Computed values

Within r²SCAN, an O atom (bonded to 2 In, 1 Ga and 1 Zn; 3.04 Å from the defect) at interstitial H (charge +1; as a hydroxyl; nearest metals Zn at 2.2 Å, In at 2.5 Å, In at 2.6 Å, In at 2.7 Å and In at 2.9 Å) in amorphous phase of In-Ga-Zn-O with 10:1:1 cation stoichiometry (remark: not checked against measurements; a learned potential made the glass; without the cell's charged background, about 0.2 eV higher per unit of positive charge; with the core hole its sign may differ) is found to have an O 1s XPS binding energy shift (initial-state approximation) referenced to the mean of all O sites in the defect-free film of -0.35 eV and an initial-state oxygen 1s core-electron binding energy minus that of the same atom without the defect of -0.06 eV.